[r2SCAN+rVV10] β-Si3N4(0001) surface with 6.0 F atoms and 6.0 NH groups per nm², etch step (*N)2(*NH)SiF + HF(g) + NH3(g) → (*N)(*NH)SiF2 + *NH + NH3(g) (HF breaking the Si-N back bond (to *N), with NH3 as the proton's relay), 1.50 nm² supercell (remark: the product has a lower form): ZPE contribution to the overall reaction energy (reactants and products both separated) = 0.13 eV